First-principles data

HSEsol run on KScRu2O6 [Imm2], (100)-oriented surface, slab thickness = 8.4 Å finished: largest spin moment on one atom = 1.197 μB
LDA+SOC run on Cs2NaMnH6 [P-3m1], (11-20)-oriented surface, slab thickness = 9.3 Å finished: largest spin moment on one atom = 2.159 μB, largest orbital moment on one atom, in size = 0.100 μB